MoSTe₇W₃ (Pm), atomically thin sheet, layer count 2 by PBE+D3(BJ) -> ⟨d_NN⟩ 2.678 angstrom, thickness excluding van der Waals radii 24.01 angstrom, avg. interlayer spacing 13.41 angstrom
ε-diindium trisulfide(0001) surface, 11.9 Å thin film by GGA-PBE -> ⟨d_NN⟩ 2.584 angstrom, slab thickness between the outermost nuclei 9.131 angstrom, shortest interatomic distance 2.510 angstrom